DFT results

In1 Pd1 Sr1 [P-62m] was studied in r2SCAN+D3(BJ)-ATM, where its theoretical band gap equals 0.00 eV.